First-principles data

crystal  space group  functional  result
InRa₂O₃Br  P4/nmm, no. 129  DFT (r2SCAN)  minimum In–O interatomic distance 2.09 angstrom; minimum Ra–O interatomic distance 2.68 angstrom; minimum Ra–Br interatomic distance 3.35 angstrom
thorium palladium silicide (ThPd₂Si₂)  I4/mmm, no. 139  DFT (r2SCAN)  first-neighbor distance r(Si–Si) 2.37 angstrom; minimum Pd–Si interatomic distance 2.49 angstrom; minimum Th–Si interatomic distance 3.21 angstrom
scandium copper arsenide (Sc₆CuAs₂)  P6̄2m, no. 189  DFT (r2SCAN)  minimum Sc–Cu interatomic distance 2.66 angstrom; minimum Sc–As interatomic distance 2.82 angstrom
Cs3Ca2HgF9  P-3m1  DFT (r2SCAN)  minimum Ca–F interatomic distance 2.25 angstrom; minimum Hg–F interatomic distance 2.31 angstrom; minimum Cs–F interatomic distance 3.19 angstrom
Ir2Zn11  I-43m  DFT (r2SCAN)  minimum Ir–Zn interatomic distance 2.58 angstrom; first-neighbor distance r(Zn–Zn) 2.58 angstrom
Y4Ru2Rh  R-3m  DFT (r2SCAN)  minimum Y–Ru interatomic distance 2.91 angstrom; minimum Y–Rh interatomic distance 2.94 angstrom
ordered Sr₀.₅Ca₀.₅Zn₂  Imm2, no. 44  DFT (r2SCAN)  first-neighbor distance r(Zn–Zn) 2.65 angstrom; minimum Ca–Zn interatomic distance 3.12 angstrom; minimum Sr–Zn interatomic distance 3.17 angstrom
barium silver bismuth chloride (BaAgBiCl₆)  P3̄1c, no. 163  r2SCAN+rVV10  minimum Bi–Cl interatomic distance 2.72 angstrom; minimum Ag–Cl interatomic distance 2.77 angstrom; minimum Ba–Cl interatomic distance 3.06 angstrom
lead selenide (PbSe₃)  P2₁/m, no. 11  r2SCAN+rVV10  first-neighbor distance r(Se–Se) 2.19 angstrom; minimum Pb–Se interatomic distance 2.86 angstrom
Y₁₂Ni₅Zn intermetallic  Immm, no. 71  DFT (r2SCAN)  first-neighbor distance r(Ni–Ni) 2.35 angstrom; minimum Y–Ni interatomic distance 2.70 angstrom; minimum Y–Zn interatomic distance 3.27 angstrom
titanium ruthenium boride (Ti₂RuB₂)  P4/mbm, no. 127  DFT (r2SCAN)  first-neighbor distance r(B–B) 1.81 angstrom; minimum Ti–B interatomic distance 2.35 angstrom; minimum Ru–B interatomic distance 2.37 angstrom
NbGaAl intermetallic  Cmcm, no. 63  DFT (r2SCAN)  first-neighbor distance r(Al–Al) 2.69 angstrom; minimum Nb–Ga interatomic distance 2.69 angstrom
VPd9Al2  P4/mmm  DFT (r2SCAN)  minimum Pd–Al interatomic distance 2.70 angstrom; first-neighbor distance r(Pd–Pd) 2.72 angstrom; minimum V–Pd interatomic distance 2.72 angstrom
TiNbAuAl  Pmmm  DFT (r2SCAN)  minimum Au–Al interatomic distance 2.80 angstrom; minimum Ti–Nb interatomic distance 2.80 angstrom
C-type Pr₂O₃  -  DFT (r2SCAN)  minimum Pr–O interatomic distance 2.39 angstrom
Mg2Pt2Al  C2/c  DFT (r2SCAN)  minimum Pt–Al interatomic distance 2.43 angstrom; minimum Mg–Pt interatomic distance 2.76 angstrom
C8H17NSSi  P-1  r2SCAN+rVV10  minimum H–C interatomic distance 1.08 angstrom; minimum N–C interatomic distance 1.33 angstrom; minimum C–S interatomic distance 1.68 angstrom; minimum Si–C interatomic distance 1.87 angstrom
Tl2TeSe2  C2/c  r2SCAN+rVV10  first-neighbor distance r(Se–Se) 2.41 angstrom; minimum Te–Se interatomic distance 2.83 angstrom; minimum Tl–Te interatomic distance 3.32 angstrom
Ca₃Mg₄Pt₄ intermetallic  Immm, no. 71  DFT (r2SCAN)  minimum Mg–Pt interatomic distance 2.66 angstrom; minimum Ca–Pt interatomic distance 3.02 angstrom
tantalum nickel boride (Ta₂Ni₂₁B₆)  Fm3̄m, no. 225  DFT (r2SCAN)  minimum Ni–B interatomic distance 2.05 angstrom; first-neighbor distance r(Ni–Ni) 2.35 angstrom; minimum Ta–Ni interatomic distance 2.42 angstrom
sodium barium mercury fluoride (Na₂BaHgF₈)  P2/m, no. 10  DFT (r2SCAN)  minimum Hg–F interatomic distance 2.09 angstrom; minimum Na–F interatomic distance 2.37 angstrom; minimum Ba–F interatomic distance 2.56 angstrom
β-Cu₂P₂O₇  -  DFT (r2SCAN)  minimum P–O interatomic distance 1.51 angstrom; minimum Cu–O interatomic distance 1.92 angstrom
lanthanum europium selenide (LaEuSe₂)  R3̄m, no. 166  r2SCAN+rVV10  minimum Eu–Se interatomic distance 3.02 angstrom; minimum La–Se interatomic distance 3.05 angstrom
NiRhPt₆ intermetallic  P4/mmm, no. 123  DFT (r2SCAN)  minimum Ni–Pt interatomic distance 2.72 angstrom; first-neighbor distance r(Pt–Pt) 2.72 angstrom; minimum Rh–Pt interatomic distance 2.74 angstrom